Computed values

Compound & Symmetry & Case & Method & Result \\
\hline
orthorhombic ThSc$_{8}$CsGe$_{2}$N$_{6}$ & Pmmn & - & r2SCAN & density ρ 5.13 g cm⁻³; decomposition energy (negative if stable) 123 meV atom⁻¹; cohesive energy of the solid 5.76 eV per atom; DOS at the Fermi level 0.30 per eV per atom \\
tetragonal PrSbTe & P4/nmm & - & r2SCAN & atomic volume 30.7 Å^3/atom \\
rhombohedral BeZnTe$_{2}$ & R3m & - & r2SCAN+rVV10 & bulk elastic modulus 56 GPa \\
tetragonal CaB$_{3}$N(1 1 1) surface & P4/mbm & - & r2SCAN & valence band maximum below the vacuum level 3.10 eV \\
tetragonal NbTi$_{4}$N$_{5}$ & I4/mmm & point defect V$_{\mathrm{N}}^{0}$ & r2SCAN & total magnetic moment change ΔM upon vacancy formation 0.00 μB \\
orthorhombic WTl$_{2}$O$_{6}$ & P2$_{1}$2$_{1}$2$_{1}$ & - & r2SCAN & depth of the electron polaron state below the conduction band minimum 0.85 eV; stabilization energy due to electron self-trapping 0.13 eV \\
MgCd2Te3 & Cc & - & HSE06 with spin-orbit coupling & HSE06 direct–fundamental gap difference including SOC 0.00 eV; decrease in the HSE06 bandgap on including SOC 0.29 eV \\
PtTi15O32 & C2 & - & r2SCAN & density ρ 4.80 g cm⁻³; decomposition energy (negative if stable) 13 meV atom⁻¹; cohesive energy of the solid 6.62 eV per atom \\
monoclinic PtGe$_{2}$O$_{6}$ & P2$_{1}$/c & - & r2SCAN & atomic volume 9.8 Å^3/atom \\
cubic W$_{7}$Ta$_{17}$Ti$_{8}$(1 1 1) surface & Fm-3m & - & r2SCAN & γ$_{surf}$ 2.73 J/m2 \\
tetragonal Cs$_{2}$NiC$_{4}$N$_{4}$(1 1 2) surface & I4/mcm & spin-restricted & r2SCAN & γ$_{surf}$ 0.13 J/m2 \\
tetragonal Ti$_{2}$PbK$_{2}$O$_{6}$ & I4/mmm & - & r2SCAN+rVV10 & net spin moment 0.00 μ_B/atom \\